First-principles data

## F2 Mn1 Na3 O3 Sc1 (P3m1)
r²SCAN+U, by a search for non-collinear orders results
M_tot (noncollinear): 0.00 μB per formula unit

## As1 Co2 Hf2 Sb1 (P-4m2)
r²SCAN results
theoretical density: 10.82 g/cc
ΔE vs. competing phases: 33 meV per atom
atomization energy per atom: 5.32 eV/atom

## Cr1 H8 Zr1 (I-4)
r²SCAN results
theoretical density: 3.41 g/cc
ΔE vs. competing phases: 121 meV per atom
atomization energy per atom: 2.86 eV/atom

## YFe2 (P63/mmc)
r²SCAN results
V/N: 17 A^3/atom